r2SCAN on r2SCAN+rVV10 geometries gives a surface Hf atom (bonded to 6 O, and to N of the adsorbate; 0.9 Å below the adsorbate-free surface's top heavy atom; one of 3 alike) beside the adsorbed product of the step Hf(NMe2)4 → Hf(NMe2)3* + NMe2* on pristine monoclinic HfO₂(1̄11) (0.76 nm⁻² coverage) (remark: the product may have lower forms) a Hf Bader charge (ground state) of 2.61 e, a final-state partial charge on Hf from Bader analysis, including the charge of the core hole of 2.72 e and a range of initial-state Hf 4f7/2 core-level shifts among like atoms (max − min) of 0.27 eV.